DFT results

compound & space group & system & method & remark & net magnetic moment [μB per atom] \\
\hline
FeCoPd & I4mm & - & DFT (PBE) & - & 1.6 \\
tetragonal MoO$_2$ & - & - & DFT (PBE) & - & 0.6 \\
β-FeB & Pnma & (010) surface, 4.4 Å film & DFT (r2SCAN) & - & 1.1 \\
FeAl & - & (110)-oriented slab, t ≈ 8 Å, outermost Al atoms replaced with Ti & DFT (r2SCAN) & doubtful & 0.6 \\